Computed values

compound; method; remark; result
a-(La₂O₃)₀.₆₁(Y₂O₃)₀.₃₉; r2SCAN+rVV10; "a learned potential made the glass; this method failed its lab check; its conductivities tend to be low"; Allen-Feldman thermal conductivity (600 K) 0.808 W/(m K)
a-(HfO₂)₀.₇₃₄(Al₂O₃)₀.₁₅₈(Ta₂O₅)₀.₁₀₈; r2SCAN+rVV10; "a learned potential made the glass; this method failed its lab check; its conductivities tend to be low"; "Allen-Feldman thermal conductivity (100 K) 0.372 W/(m K); Allen-Feldman thermal conductivity (150 K) 0.528 W/(m K); Allen-Feldman thermal conductivity (200 K) 0.652 W/(m K); Allen-Feldman thermal conductivity (250 K) 0.746 W/(m K); Allen-Feldman thermal conductivity (400 K) 0.906 W/(m K); Allen-Feldman thermal conductivity (500 K) 0.957 W/(m K)"